DFT results

| compound | space group | method | L* (CIELAB colour) | color coordinate a* | b* coordinate in CIELAB colour space | chroma in the CIE L*a*b* colour space |
|---|---|---|---|---|---|---|
| BaGa2Mg4 | Cmmm | r2SCAN meta-GGA | 83 | 1 | 2 | 2 |
| BaNi5P3 | Cmcm | r2SCAN meta-GGA | 78 | -2 | 13 | 13 |